formula	case	method	remark	quadrupole coupling eQVzz/h of ¹⁷O [MHz]	net spin on the atom (in its Voronoi cell) [electrons]
baddeleyite-type hafnium oxide	pair made of a tungsten-for-hafnium substitution and a silicon-for-hafnium substitution (WHf–SiHf), charge -2, spin 1, about C1 symmetry, nucleus: O with 3 Hf at 2.07 to 2.12 Å, 3.84 Å from the atom with the most spin	r2SCAN on HSE06 geometries	may be spin-contaminated	0.90	-0.050